First-principles data

crystal  space group  case  theory  remark  result
alpha-quartz SiO2  P3_221  Sc_Si, μi = μi(pure element) for every species  hybrid DFT (HSE06)  not converged with the cell's size; a hybrid suits this metal reservoir poorly; not checked against measurements  formation energy with Fermi level at valence band top (charge +3) 0.85 eV; formation energy with Fermi level at valence band top (charge +2) 1.14 eV
Si2CN4  Aea2  Hf_Si, growth conditions Δμ_Hf = -4.51 eV and Δμ_Si = -2.98 eV, measured from the elemental solids or gases  r²SCAN with HSE06 band edges  the host itself is unstable; the chemical potentials are unsure; not converged with the cell's size; not checked against measurements  formation energy with Fermi level at valence band top (charge 0) 1.31 eV; formation energy with Fermi level at valence band top (charge -1) 6.25 eV; formation energy with Fermi level at valence band top (charge -2) 10.76 eV; formation energy with Fermi level in mid gap 1.31 eV
AlSb  F-43m  K_i, optimal growth conditions for doping, K at -0.99 eV on a chemical-potential scale where the pure element is 0  r²SCAN+rVV10 with HSE06 band edges  a lower state may be missing; not checked against measurements  formation energy with Fermi level at valence band top (charge +1) 1.45 eV; formation energy with Fermi level in mid gap 2.33 eV
ordered AlSb0.75As0.25  P-43m  Ba_Al, ordered alloy, elemental reference states for all atomic chemical potentials  hybrid DFT (HSE06)  not converged with the cell's size; not checked against measurements  formation energy with Fermi level at valence band top (charge +1) 1.10 eV
zincblende GaP  -  Ag_i, optimal growth conditions for doping, Ag at 0 eV on a chemical-potential scale where the pure element is 0  r²SCAN with HSE06 band edges  a lower state may be missing; not checked against measurements  formation energy with Fermi level at valence band top (charge +1) 1.66 eV; formation energy with Fermi level at valence band top (charge 0) 3.84 eV; formation energy with Fermi level at valence band top (charge -1) 5.29 eV; formation energy with Fermi level in mid gap 2.79 eV
argutite (GeO2)  -  Ru_Ge, under the most favourable growth conditions for the dopant, Δμ_Ru = 0 eV and Δμ_Ge = -1.86 eV relative to the elemental phases  r²SCAN with HSE06 band edges  not checked against measurements  formation energy with Fermi level at valence band top (charge +2) -1.32 eV; formation energy with Fermi level at valence band top (charge +1) -0.92 eV; formation energy with Fermi level at valence band top (charge 0) 0.36 eV; formation energy with Fermi level at valence band top (charge -1) 3.60 eV; formation energy with Fermi level in mid gap 0.36 eV
cristobalite-like GeSe2  I-42d  interstitial Ta, in the growth that favours it most, with chemical potentials relative to the elements of -1.97 eV for Ta  r²SCAN+rVV10 with HSE06 band edges  a lower state may be missing; an unsure finite-size correction; not checked against measurements  formation energy with Fermi level at valence band top (charge +3) 1.08 eV
orthorhombic Sb2S3  -  As_i, μi = μi(pure element) for every species  hybrid DFT (HSE06)  a lower state may be missing; an unsure finite-size correction; not checked against measurements  formation energy with Fermi level at valence band top (charge +5) -1.65 eV
MgZnSe2  P-4m2  interstitial W, an ordered alloy, in the growth that favours it most, with chemical potentials relative to the elements of 0 eV for W  r²SCAN+rVV10 with HSE06 band edges  a lower state may be missing; an unsure finite-size correction; not checked against measurements  formation energy with Fermi level at valence band top (charge +4) 1.66 eV; formation energy with Fermi level at valence band top (charge +3) 1.25 eV
α-GeSe  -  Cd_Ge, under the most favourable growth conditions for the dopant, Δμ_Cd = -1.03 eV and Δμ_Ge = 0 eV relative to the elemental phases  r²SCAN+rVV10 with HSE06 band edges  not checked against measurements  formation energy with Fermi level at valence band top (charge 0) 0.72 eV; formation energy with Fermi level at valence band top (charge -1) 1.76 eV; formation energy with Fermi level at valence band top (charge -2) 2.93 eV; formation energy with Fermi level in mid gap 0.72 eV
ordered Mg0.5Zn0.5O  Pmc2_1  La_Zn, ordered alloy, under the most favorable growth conditions for the defect, Δμ_La = -4.26 eV and Δμ_Zn = 0 eV relative to the elemental phases  r²SCAN with HSE06 band edges + a hydrogenic model with r²SCAN's band mass  the host itself is unstable; the chemical potentials are unsure; not converged with the cell's size; not checked against measurements  formation energy with Fermi level at valence band top (charge 0) 2.29 eV
cubic Dy2O3  -  Ba_Dy, Wyckoff 8a site with 6 O neighbours, mean distance 2.28 Å, under the most favourable growth conditions, Δμ_Ba = -4.64 eV and Δμ_Dy = -7.83 eV relative to the elemental phases  r²SCAN with HSE06 band edges  the guest's 4f shell is frozen; not checked against measurements  formation energy with Fermi level at valence band top (charge +1) 1.77 eV; formation energy with Fermi level at valence band top (charge -1) 3.38 eV; formation energy with Fermi level in mid gap 0.66 eV